PaNbO5 [C2/m, #12] was studied in DFT-HSE06, where its theoretical min. direct gap equals 4.42 eV.

Within DFT-HSE06, Ba2InSbSe5 [Cmc21, #36] is found to have a theoretical min. direct gap of 2.03 eV.

Within DFT-HSE06, Pt3IrS8 [P2/m] is found to have a theoretical min. direct gap of 1.04 eV.

Within DFT-HSE06, CuTa3O8 [P21/c] is found to have a theoretical min. direct gap of 2.93 eV.

Zn2GaO2N [Cmc21] was studied in DFT-HSE06, where its theoretical min. direct gap equals 2.36 eV, its theoretical SOC-corrected band gap equals 2.36 eV, its ρ equals 5.81 g/cm3 and its formation energy with respect to competing phases equals 5 meV atom⁻¹.

Within DFT-HSE06, PtGa2O5 [C2/m, #12] is found to have a theoretical min. direct gap of 3.71 eV, a ρ of 7.05 g/cm3 and a formation energy with respect to competing phases of 3 meV atom⁻¹.

DyTa7O19 [P-6c2, #188] was studied in DFT-HSE06 (remark: 4f levels left out), where its theoretical min. direct gap equals 4.84 eV.

KCuCdTe2 [Pnma] was studied in DFT-HSE06, where its theoretical min. direct gap equals 1.27 eV, its ρ equals 5.17 g/cm3 and its formation energy with respect to competing phases equals 44 meV atom⁻¹.

Within DFT-HSE06, Be2Ge3O8 [P21/c, #14] is found to have a theoretical min. direct gap of 4.81 eV and a theoretical SOC-corrected band gap of 4.81 eV.

Within r2SCAN+U, La2CuFeO6 [R-3, #148] is found to have a theoretical min. direct gap of 0.91 eV.

Within DFT-HSE06, ScSbSe3 [I4/m, #87] is found to have a theoretical min. direct gap of 1.69 eV.

Within DFT-HSE06, LiBa4Ge2ON5 [P1, #1] is found to have a theoretical min. direct gap of 3.07 eV.

Ag2AlBO4 [I-4] was studied in DFT-HSE06, where its theoretical min. direct gap equals 2.87 eV.

LBO (LiB3O5) [Pna21] was studied in DFT-HSE06, where its theoretical min. direct gap equals 8.35 eV. When it is measured, the band gap is 7.78 eV (298 K, direct).

Within r2SCAN+U, ferrotapiolite (FeTa2O6) is found to have a theoretical min. direct gap of 2.14 eV and a theoretical SOC-corrected band gap of 2.07 eV.

Within DFT-HSE06, Bi2GeO5 [Cmc21, #36] is found to have a theoretical min. direct gap of 3.86 eV. In the lab, Bi2GeO5 (orthorhombic, Cmc21) shows an optical gap of 3.35 eV (powder, nanostructure, from absorption edge near 370 nm, nanosheet microflowers, UV-vis diffuse reflectance).

Within DFT-HSE06, Ba2ZnN2 [I4/mmm] is found to have a theoretical min. direct gap of 1.39 eV, a ρ of 5.43 g/cm3 and a formation energy with respect to competing phases of -14 meV atom⁻¹.

Y2Zr3Pt6Sb6 [Cm, #8] was studied in DFT-HSE06, where its theoretical min. direct gap equals 1.52 eV and its theoretical SOC-corrected band gap equals 0.92 eV.

CuGaSi2As4 [I-42m] was studied in DFT-HSE06, where its theoretical min. direct gap equals 0.77 eV, its ρ equals 4.80 g/cm3 and its formation energy with respect to competing phases equals 34 meV atom⁻¹.

SrLa2Al2O7 [I4mm, #107] was studied in DFT-HSE06, where its theoretical min. direct gap equals 4.66 eV, its theoretical SOC-corrected band gap equals 4.38 eV, its ρ equals 6.21 g/cm3 and its formation energy with respect to competing phases equals 9 meV atom⁻¹.

La3O3(BO3) [P-3, #147] was studied in DFT-HSE06, where its theoretical min. direct gap equals 4.31 eV and its theoretical SOC-corrected band gap equals 4.18 eV.

Within DFT-HSE06, ZnPdO3 [P-31c, #163] is found to have a theoretical min. direct gap of 2.54 eV.

Zn2SiO4 phase III was studied in DFT-HSE06, where its theoretical min. direct gap equals 4.71 eV. In the lab, Zn2SiO4 (willemite, R-3) shows a band gap of 5.4 eV.

Sc3Au3Sb4 [I-43d] was studied in HSEsol, where its theoretical min. direct gap equals 1.09 eV, its ρ equals 9.34 g/cm3 and its formation energy with respect to competing phases equals 5 meV atom⁻¹.

RbGaP2 [P21] was studied in DFT-HSE06, where its theoretical min. direct gap equals 2.64 eV.

Ba2SiSb2As2 [Fdd2, #43] was studied in DFT-HSE06, where its theoretical min. direct gap equals 0.76 eV.

Within HSE06+D3, In2TeS4 [I4/m, #87] is found to have a theoretical min. direct gap of 2.84 eV, a theoretical SOC-corrected band gap of 2.45 eV, a ρ of 4.75 g/cm3 and a formation energy with respect to competing phases of 58 meV atom⁻¹.

Within DFT-HSE06, Zr3WN6 [Cmc21, #36] is found to have a theoretical min. direct gap of 2.94 eV.

Within DFT-HSE06, Ge5P6Se5 [Pm, #6] is found to have a theoretical min. direct gap of 0.91 eV.

Ag2CdO4 [I41/amd, #141] was studied in DFT-HSE06, where its theoretical min. direct gap equals 2.27 eV and its theoretical SOC-corrected band gap equals 1.99 eV.

Within DFT-HSE06, KBO2 [R-3c] is found to have a theoretical min. direct gap of 5.98 eV.

TlCa2I5 [Cmcm, #63] was studied in DFT-HSE06, where its theoretical min. direct gap equals 4.54 eV, its theoretical SOC-corrected band gap equals 3.75 eV, its ρ equals 4.49 g/cm3 and its formation energy with respect to competing phases equals 13 meV atom⁻¹.